DFT results

| formula | symmetry | case | functional | remark | result | experiment |
|---|---|---|---|---|---|---|
| calcium sulfide | P6$_{3}$/mmc | - | DFT (LDA) | - | computed smallest valence-to-conduction band gap at the same k-point 2.793 eV | CaS (phase not stated): smallest direct gap = 5.34 eV (2 K, at X) |
| Al2 As1 In4 P5 | P3m1 | -0.8% biaxial strain in the (0001) plane | DFT (PBEsol) | - | computed smallest valence-to-conduction band gap at the same k-point 0.708 eV | - |
| tetragonal BTO | - | +5.4% shear strain between [100] and [001] | hybrid DFT (HSE06) | - | computed smallest valence-to-conduction band gap at the same k-point 4.086 eV; 50th-percentile optical transition energy 9.382 eV; strain energy per atom 10.76 meV/atom; shearing stress 5.573 GPa | unstrained BaTiO3 (P4mm): smallest direct gap = 3.05 eV (298 K, optical absorption) |
| As1 In3 S3 | Cm | -0.75% biaxial strain in the (010) plane | DFT (r2SCAN) | - | computed smallest valence-to-conduction band gap at the same k-point 0.855 eV | - |
| Ag2 Al2 S5 Zn1 | Cm | - | GW (G₀W₀@r²SCAN) | - | computed smallest valence-to-conduction band gap at the same k-point 2.510 eV | - |
| ytterbium oxysulfide | P-3m1 | at 3 GPa | hybrid DFT (HSE06) | 4f levels left out | computed smallest valence-to-conduction band gap at the same k-point 4.304 eV; hole effective mass (harmonic mean over directions) 0.814 m_0; Hill shear modulus 83.07 GPa; VRH-averaged elastic modulus E 211.0 GPa; C11 258.9 GPa; C12 116.3 GPa | - |
| Bi1 Cs1 Sr1 | P4/nmm | - | DFT (LDA) | - | computed smallest valence-to-conduction band gap at the same k-point 0.871 eV | - |
| Ag2 Br6 Te1 | R-3 | - | HSE06+D3(BJ) | - | computed smallest valence-to-conduction band gap at the same k-point 3.010 eV | - |